Calculated properties

Pt2Al3 (P-3m1)
functional: PBEsol + non-self-consistent spin-orbit coupling on rescaled r²SCAN geometries
remark: not checked against measurements
bulk ballistic conductance per area at 300 K (along [11-20]): 0.478 ×10¹⁵ S/m²

cubic Y2O3 (Ia-3), N on O's site next to a vacancy of O, charge +2, spin 1/2, about C1 symmetry, nucleus: Y with 5 O at 2.22 to 2.34 Å and 1 N at 2.39 Å, 2.39 Å from the atom with the most spin
functional: hybrid DFT (HSE06)
remark: the isotropic part lacks core polarization
principal ⁸⁹Y hyperfine value (smallest in size): 3.60 MHz
principal ⁸⁹Y hyperfine value (middle in size): 5.48 MHz
principal ⁸⁹Y hyperfine value (largest in size): 5.64 MHz